Simulation summary

LDA run on tetragonal (P42/nmc) HfO2 co-doped with 12.5 at.% Al and 6.25 at.% W (cation basis), σ = 0, single SQS configuration, Hf26Al4W2O64 (remark: not checked against measurements; the tetragonal cell is distorted, and is tetragonal only on average) finished: average ion-clamped dielectric constant ε∞ = 5.10
r²SCAN+rVV10 run on polar orthorhombic (Pca21) ZrO2 with Nd on 6.25% of the cation sites and compensating vacancies on 1.56% of the O sites, (111) film at -2% biaxial strain, one quasi-random Zr30Nd2O63 cell (remark: not checked against measurements) finished: average ion-clamped dielectric constant ε∞ = 4.99
LDA run on Pr-doped monoclinic Hf0.5Zr0.5O2 (P21/c) with Pr on 12.5% of cation sites and charge-compensating vacancies on 3.12% of O sites, σ = 0, single SQS configuration, Hf14Zr14Pr4O62 (remark: not checked against measurements) finished: average ion-clamped dielectric constant ε∞ = 5.04
LDA run on La/W co-substituted Pca2₁ ZrO2 (La on 12.5% of cation sites, W on 6.25% of cation sites), σ = 0, single SQS configuration, Zr26La4W2O64 (remark: not checked against measurements) finished: average ion-clamped dielectric constant ε∞ = 5.55
HSE06 run on monoclinic ZrO2 (P21/c) alloyed with Si and Ce at 3.12% and 3.12% of the metal sites, respectively, σ = 0, single SQS configuration, Zr30SiCeO64 (remark: not checked against measurements) finished: average ion-clamped dielectric constant ε∞ = 4.49
HSE06 run on Si/Ti co-substituted Pca2₁ ZrO2 (Si on 3.12% of cation sites, Ti on 3.12% of cation sites), σ = 0, single SQS configuration, Zr30SiTiO64 (remark: not checked against measurements; the polar phase is strongly distorted) finished: average ion-clamped dielectric constant ε∞ = 4.65
r2SCAN run on monoclinic (P21/c) Hf0.5Zr0.5O2 with La on 6.25% of the cation sites and W on 3.12% of the cation sites, stress-free, one quasi-random Zr15Hf14La2WO64 cell (remark: not checked against measurements) finished: average ion-clamped dielectric constant ε∞ = 4.75
HSE06 run on monoclinic (P21/c) HfO2 where La and Si occupy 12.5% and 6.25% of the cation sites and compensating vacancies occupy 3.12% of the O sites, σ = 0, single SQS configuration, Hf26La4Si2O62 (remark: not checked against measurements; the monoclinic phase is strongly distorted; a more distorted form of the stress-free monoclinic phase is lower) finished: average ion-clamped dielectric constant ε∞ = 4.10
LDA run on Eu-doped monoclinic Hf0.5Zr0.5O2 (P21/c) with Eu on 12.5% of cation sites and charge-compensating vacancies on 3.12% of O sites, σ = 0, single SQS configuration, Hf14Zr14Eu4O62 (remark: not checked against measurements) finished: average ion-clamped dielectric constant ε∞ = 5.01
HSE06 run on ZrO2:Ho (Pca2₁, 18.8% cation-site substitution, 4.69% of O sites vacant for charge balance), σ = 0, single SQS configuration, Zr26Ho6O61 (remark: not checked against measurements; the polar phase is strongly distorted; a more distorted form of the stress-free polar phase is lower) finished: average ion-clamped dielectric constant ε∞ = 4.47